First-principles data

crystal, symmetry, case, functional, remark, result
the gas-phase reaction Si(SiMe3)F3 → SiF3 + SiMe3, -, -, a collision-limit estimate on CCSD(T)//PBE0-D3(BJ), not checked against measurements, log10 of an upper bound on the high-pressure rate constant in s⁻¹ (200 °C) -20.7; log10 of an upper bound on the high-pressure rate constant in s⁻¹ (300 °C) -13.7; log10 of an upper bound on the high-pressure rate constant in s⁻¹ (400 °C) -8.9
rutile (TiO2), -, "V_Ti defect, charge -1, spin 1/2, about C1 symmetry, nucleus: O with 3 Ti at 1.89 to 2.03 Å, 2.46 Å from the atom with the most spin", r²SCAN on HSE06 geometries, this charge is never the stable one; the state is in doubt; in a test radical the isotropic part was over 25% off the all-electron value, isotropic ¹⁷O hyperfine coupling a -13.0 MHz; axial ¹⁷O hyperfine coupling b (A∥ = a + 2b) -6.57 MHz
gas-phase reaction SiCl(NH2)3 → SiCl(NH2)2 + NH2, -, -, a collision-limit estimate on r²SCAN-D4//PBE0-D3(BJ), not checked against measurements, log10 of an upper bound on the high-pressure rate constant in s⁻¹ (200 °C) -29.0; log10 of an upper bound on the high-pressure rate constant in s⁻¹ (300 °C) -20.7; log10 of an upper bound on the high-pressure rate constant in s⁻¹ (400 °C) -14.8
amorphous InGaZnO4 with a low mass density of 4.75 g cm⁻³, -, "H atom (neighbours In at 1.72 Å (which has 4 O), Zn at 2.15 Å (4 O); nearest O at 2.29 and 2.68 Å) at an O vacancy holding one H (charge -1; as H on metal; the missing O was bonded to 3 In; nearest metals In at 1.6 Å, In at 1.9 Å, In at 2.1 Å, Zn at 3.0 Å and Zn at 3.3 Å)", LAK on r²SCAN geometries, "such values missed their lab check, which had only other elements; a learned potential made the glass; it may ionize in a larger cell; metals trap two of the electrons, and in HSE06 such forms are almost never as stable as charge +1", quadrupole coupling C_Q of ²H 0.075 MHz; field-gradient asymmetry η 0.03
gas-phase dissociative ionization e⁻ + OsMe2 → OsMe + CH3⁺ + 2 e⁻, -, -, CCSD(T)//ωB97X-D3(BJ), not checked against measurements, thermochemical threshold energy at 0 K 12.44 eV
β-Si3N4, -, "H_i-C_Si pair, lowest-energy configuration for each charge state", HSE06 hybrid DFT, not checked against measurements, "change in formation energy at a hydrostatic volume change of -1.5% (charge -1, Fermi level at the valence band top) -82 meV; change in formation energy at a hydrostatic volume change of +1.5% (charge -1, Fermi level at the valence band top) 68 meV; change in formation energy at -2% biaxial strain in the (001) plane (charge -1, Fermi level at the valence band top) 75 meV; change in formation energy at +2% biaxial strain in the (001) plane (charge -1, Fermi level at the valence band top) -187 meV; change in formation energy at -1% strain under uniaxial stress along [100] in the most favourable orientation (charge -1, Fermi level at the valence band top) -41 meV; change in formation energy at +1% strain under uniaxial stress along [100] in the most favourable orientation (charge -1, Fermi level at the valence band top) -85 meV"
Si dangling bond with two Si and one O back bonds near the Si(001)/HfO2 interface, -, "0.5 Å deep in Si, interface 1, top HfO2/Si(001) interface", HISS, one site in one model; the same calculation in HSE06 failed its lab check, transition level above valence band of Si (+1/0) 0.42 eV; transition level above valence band of Si (0/-1) 1.36 eV
hydroxylated m-HfO2(-111) (2.3 terminal OH and 2.3 μ-OH per nm²), -, "band of the Hf-Cl stretch of Cl bonded to Hf (one mode per cell) at the reacting site after the step (O)2HfCl2* + H2O → (O)2HfCl(OH)* + HCl (earlier: HfCl4 binds at O-H and loses Cl as HCl, then the grafted group loses Cl as HCl to another O-H), lateral cell size 1.3 nm²", r²SCAN+rVV10, the product may have lower forms, mean length of the stretching bonds 2.359 Å; Cartesian force constant between the bond's two atoms (along the bond) 13.9 eV/Å²
Si (Fd-3m) substitutionally doped with 1.5×10²¹ cm⁻³ C (3.12 at.%), -, "periodic neutral impurities, r2SCAN lattice of the undoped host, spin-orbit coupling neglected", r2SCAN meta-GGA, not checked against measurements, number of free carriers per dopant in the host's bands 0.00
intermetallic Zr5Sn3, No. 193, r²SCAN geometry, r2SCAN meta-GGA, -, mean Fermi velocity 3.58 ×10⁵ m/s
"initially bare α-Al2O3(0001), after adsorbing 2.9 HBr per nm²", -, 1.37 nm² cell, r²SCAN+rVV10, -, highest occupied level of the slab's upper half (relative to vacuum) -7.62 eV; lowest unoccupied level of the slab's upper half (relative to vacuum) -2.74 eV
diamond cubic Si, No. 227, "V_Si-Sb_Si pair, charge -2, spin 1/2, about D3d symmetry, nucleus: Si with 4 Si at 2.36 to 2.39 Å, 2.39 Å from the atom with the most spin, mean of 6 alike", HSE06 hybrid DFT, "probably depends on the cell's size; sensitive to the k-mesh; rough, as it's sensitive to the k-mesh; the isotropic part lacks core polarization", isotropic ²⁹Si hyperfine coupling a -13.2 MHz; axial ²⁹Si hyperfine coupling b (A∥ = a + 2b) -2.65 MHz
scandium-doped wurtzite AlN (33.3% of cation sites), -, "(0001) film, biaxial strain ε = -1%, one quasi-random cation arrangement in an Al32Sc16N48 cell", r²SCAN+rVV10, -, mean Bader charge of Al 2.49 e; mean Bader charge of Sc 1.88 e; mean Bader charge of N -2.29 e
Ge-Ge bond cleavage by HF in the germanium cluster model Ge(OH)3-GeH3 in water, -, "3 additional explicit waters, etchant concentration 1 mol/L, associative mechanism, alternative to the lowest-energy path located", ωB97M-V/C-PCM//B3LYP-D4, this method missed its lab check; ωB97M-V's barriers for Ge and SiGe are far above those from measured etch rates, Gibbs energy barrier at 25 °C (largest rise from the reactants or any minimum reached first) 164.5 kJ/mol
"atomic H adsorbed on bare θ-TaN(0001), ending in Ta", -, coverage 1.12 per nm², r²SCAN+rVV10, "the surface is metastable, as it has a lower form", shortest bond from adsorbate H to surface Ta 1.99 Å
phi-In2Ag, No. 140, "single-crystalline, specularity parameter p = 0, average over crystal orientations", RPBE + a Boltzmann size-effect model, not checked against measurements; its bulk resistivity comes from a calculation that missed its lab check, square-wire resistivity at 295 K (5 nm wide) 36.7 μΩ cm; square-wire resistivity at 295 K (10 nm wide) 26.1 μΩ cm; square-wire resistivity at 295 K (20 nm wide) 20.9 μΩ cm; square-wire resistivity at 295 K (50 nm wide) 17.9 μΩ cm
gas-phase dissociative electron attachment e⁻ + AlMe(OMe)2 → Al(OMe)2⁻ + CH3, -, -, B2GP-PLYP-D3(BJ)//ωB97X-D3(BJ), not checked against measurements, thermochemical threshold energy at 0 K 2.14 eV
"As dangling-bond defect (two As–Ga back bonds, one As–Al) in the interfacial region of Al2O3 on As-terminated GaAs(001)", -, "1.0 Å into the GaAs from interface 2, the lower As-terminated (001) face of GaAs against Al2O3, total charge 0, reaction: As• + H2O → As-OH + H", r2SCAN meta-GGA, "one path at one site in one model; the released atom ends up bonded, not free; an end point may not be fully relaxed; more than one step, with one saddle converged; the products have a lower arrangement; not checked against measurements", reverse barrier 0.03 eV
gas-phase reaction Ta(SiCl3)Cl4 → TaCl4 + SiCl3, -, -, ωB97M(2)//PBE0-D3(BJ), not checked against measurements, bond dissociation enthalpy at 298 K 196.9 kJ/mol
"C-substituted Si3Ge (P-4m2, 12.5% of the Ge sublattice, dopant concentration 1.5×10²¹ cm⁻³)", -, "long-range-ordered alloy, periodic impurities in the neutral charge state, lattice vectors from r2SCAN before doping, defect point group -42m", r2SCAN meta-GGA, not checked against measurements, mean nearest-neighbor distance of C 2.029 Å; displacement of C from the lattice site 0.00 Å; mean nearest-neighbor distance of the replaced atom in the undoped host 2.396 Å
free-standing (100) film of 2 cation layers cut from body-centred tetragonal (P42/mnm) ZnO, -, "Miller indices referred to a 5.5 × 5.5 × 3.3 Å cell, clean surface", r²SCAN+rVV10, not checked against measurements; the k-mesh can miss a band edge, ionisation energy (mean of both faces) 5.49 eV; electron affinity (mean of both faces) 3.70 eV; computed band gap (counting any surface states) 1.79 eV
gaseous Si(NH2), -, name: amidosilicon, ωB97X-D3(BJ), -, harmonic wavenumber (mode 1 of 6 in ascending order) 576 cm-1; harmonic wavenumber (mode 2 of 6 in ascending order) 735 cm-1; harmonic wavenumber (mode 3 of 6 in ascending order) 880 cm-1; harmonic wavenumber (mode 4 of 6 in ascending order) 1589 cm-1; harmonic wavenumber (mode 5 of 6 in ascending order) 3565 cm-1; harmonic wavenumber (mode 6 of 6 in ascending order) 3652 cm-1
polar orthorhombic ZrO2 (Pca21) with clustered Ge dopants on 12.5% of the cation sites, -, "no applied stress, Zr28Ge4O64 model cell, single-domain crystal, axis convention: 1 the longest axis, 3 parallel to P on the fluorite-referenced branch", r²SCAN+rVV10, not checked against measurements, "piezoelectric constant d33,f of a clamped film (along c) -5.28 pm/V"
D022 Al3Hf(112) with one adsorbed O atom per cell, -, 116 Å² surface cell, PBEsol + Boltzmann transport, the same calculation in r2SCAN missed its lab check on pure metals, "diffuseness 1 - p of electron scattering (share of drift momentum lost, 0 if specular) 0.809; added resistivity times thickness per surface of a thick film (averaged over current directions) 21.39 μΩ cm nm; added resistivity times thickness per surface of a thick film (current along [11-1]) 25.10 μΩ cm nm; added resistivity times thickness per surface of a thick film (current along [1-10]) 17.65 μΩ cm nm; diffuse-scattering cross-section per defect 11.2 Å²; rise in resistivity times thickness over the clean surface's, scaled to one defect per nm² 2.95 μΩ cm nm"
reaction MoCp(CO)2(NO)* → MoCp(CO)(NO)* + CO* on Mo(110) precovered with 1.1 (Cp) per nm², -, simulation cell of 1.75 nm² in the surface plane, harmonic transition-state theory on optB88-vdW//rev-vdW-DF2, "the same calculation in rev-vdW-DF2 missed its lab check on clean surfaces' barriers; it may split as it lands; the barrier may be too high, as the path starts above the reactants' lowest state; may be too fast, as any rise to the separated fragments isn't counted", log10 of the forward rate constant in s⁻¹ (200 °C) 5.5; log10 of the forward rate constant in s⁻¹ (300 °C) 6.9; log10 of the forward rate constant in s⁻¹ (400 °C) 7.8
the gas-phase dissociative electron attachment e⁻ + (CF3)2CHOH → CF3CH(CF2)OH⁻ + F, -, parent molecule: hexafluoroisopropanol, B2GP-PLYP-D3(BJ)//ωB97X-D3(BJ), not checked against measurements, thermochemical threshold energy at 0 K 3.62 eV
"cleavage of chlorine from surface-bound CH3Cl, with CH3 and Cl both staying adsorbed, on tetragonal MoSi2(112) terminated by silicon", -, -, r²SCAN+rVV10//rev-vdW-DF2, not checked against measurements, reaction energy (each species adsorbed separately) -2.60 eV
the first transition state in the aqueous cleavage of the Si-O bond of Si(OH)3-OB(OH)2 (a cluster model of borosilicate glass) by acid hydrolysis with H3O⁺, -, "3 further explicit waters, etchant at 1 mol/L, associative path; at this point: Si-O forms and H transfer", ωB97M-V/SMD//B3LYP-D4, -, Si-O Wiberg bond order (bond to the leaving group) 0.46; intrinsic atomic orbital charge on the central Si 1.90 e; intrinsic atomic orbital charge on the leaving O -0.76 e; Si-O Wiberg bond order (forming bond) 0.36
adsorbate-free W (110) facet, -, "C atom (in C6H6N; bonded to H and 2 C, and to W of the surface; C-C 1.46 to 1.47 Å, C-surface W 2.18 Å; one of 3 alike) of the adsorbed product of the step aniline → NHPh* + H* (aniline dissociates at a bond to H), surface coverage 0.88 nm⁻²", PBEsol ΔSCF on r²SCAN+rVV10 geometries, not checked against measurements; the product may have lower forms, "core-level C 1s binding-energy shift (relative to C bonded to H and 2 C in gaseous aniline, 1.39 and 1.40 Å from its heavy neighbours, after adding the adsorbate-free surface's work function) -0.97 eV"
c-BAs, -, "Mg_i defect, μi = μi(pure element) for every species", rev-vdW-DF2 with HSE06 band edges, a lower state may be missing; not checked against measurements, formation energy with Fermi level in mid gap 4.61 eV; most stable charge with Fermi level in mid gap 2 e
Re_6 cluster on monolayer WSe2, -, "lowest-energy isomer identified, without surface reaction", rev-vdW-DF2, the same calculation in r2SCAN+rVV10 missed its lab check, energy per atom relative to the bulk metal 3.27 eV; binding energy per atom against free atoms (positive if bound) 4.82 eV
a-Ga2O3 containing one V_O, -, "structure 5, 180 atoms per cell", HISS + transition-state theory with r²SCAN prefactors, a learned potential made the glass; not checked against measurements, "log10 of the defect's diffusivity in cm²/s (charge +2, at 100 °C) -34.0; log10 of the defect's diffusivity in cm²/s (charge +2, at 200 °C) -26.9; log10 of the defect's diffusivity in cm²/s (charge +2, at 300 °C) -22.3; log10 of the defect's diffusivity in cm²/s (charge +2, at 400 °C) -19.0"